Simulation summary

RPBE//r2SCAN+rVV10 run on otherwise H-terminated Ge(001)-(2×1), reaction SiH2CH3* + H* → SiH2* + CH4(g) (elimination from an adsorbed fragment; the group's CH3 leaves with the other site's H) at the two atoms of one dimer (Ge-SiH2CH3 and Ge-H), 2.56 nm² surface cell (remark: not checked against measurements; the path's product lies well above the lowest) finished: E_a,rev (from adsorbed products) = 1.10 eV
r2SCAN+rVV10 run on Pt substitutional at the S site of freestanding single-layer 1T-SnS2 (remark: a lower bound, as the guest's own compounds aren't counted; not checked against measurements) finished: defect formation energy in the neutral charge state, Sn-rich limit, bulk fcc Pt as the Pt reservoir = 1.24 eV, defect formation energy in the neutral charge state, S-rich limit, bulk fcc Pt as the Pt reservoir = 1.93 eV
rev-vdW-DF2 on r2SCAN+rVV10 geometries run on amorphous phase of LaAlO3, reaction Al-O + H2S → Al-SH + H-O of one molecule with one Al-O bond, one scissile bond (1.73 Å, chosen for a low TS), attacked Al center bound to 4 O, leaving-group O to 2 Al and 1 La at 114° and 138° to the scissile bond (remark: the same calculation in r2SCAN+rVV10 missed its lab check on reaction energies; a learned potential made the glass; other bonds change too; the search is unsure in glasses with a metal; the attacked bond doesn't fully break; includes a lasting rearrangement of the glass) finished: energy of reaction from the separated gas molecule and glass, negative when energetically favored = 0.32 eV
r²SCAN run on cubic rocksalt (B1) AlN with calcium and tin substituting 8.33% and 8.33% of the cations, respectively, σ = 0, single SQS configuration, Al40Ca4Sn4N48 (remark: not checked against measurements) finished: a = 4.176 Å
HSE06-D3(BJ)//r2SCAN+rVV10 run on hydroxylated α-phase Al2O3(0001) at 15.3 bridging OH per nm², reaction O-H* + O-W(NtBu)2(NMe2)* → (O)2W(NtBu)2* + HNMe2 (later ligand exchange; following O-H* + W(NtBu)2(NMe2)2 → O-W(NtBu)2(NMe2)* + HNMe2; the grafted W is bonded to one O and two OH of the surface), 1.37 nm² supercell (remark: other bonds change too) finished: computed band gap of the thin slab after the reaction step (surface states included, any gas-phase product removed) = 3.54 eV, E_HOMO − E_vac of the slab after the reaction step with any gaseous product removed = -5.20 eV, lowest unoccupied orbital energy of the slab on the vacuum scale after the step, once any gaseous product has left = -1.66 eV
ωB97X-D3(BJ) run on the product complex of the gas-phase ligand exchange Ir(acac)(CO)2 + TiCl4 → IrCl(CO)2 + Ti(acac)Cl3, singlet; acac: acetylacetonate finished: r_Ir–O (bond cleaved in the reaction) = 3.20 Å, Mayer bond order of the Ir–O bond broken in the reaction = 0.00, r_Ti–Cl (bond cleaved in the reaction) = 2.55 Å, Mayer bond order of the Ti–Cl bond broken in the reaction = 0.56, d(Ir–Cl) for the bond formed by the reaction = 2.37 Å, Mayer bond index of the Ir-Cl bond that the reaction creates = 0.51
HISS run on interstitial oxygen close to the interface between Al2O3 and GaN(0001), 2.9 Å into amorphous Al2O3 from interface 2 (N face, (000-1), of GaN against Al2O3), bonded to 2 Al + 1 O at charge 0 and to 4 Al at charge -2 (remark: one site in one model; its depth differs with its charge; the same calculation in HSE06 missed its lab check) finished: effective U for charge state -1 = -0.55 eV
ωB97M-V/SMD//B3LYP-D4 run on Si-Ge bond breaking by OH⁻(aq) in SiGe modeled as a Si(GeH3)(OH)F-GeH3 cluster, 3 added explicit waters, c(etchant) = 1 mol/L, along the associative path (remark: this method missed its lab check) finished: electronic energy of the post-reactive complex measured from the reactants at infinite separation = -183.2 kJ mol⁻¹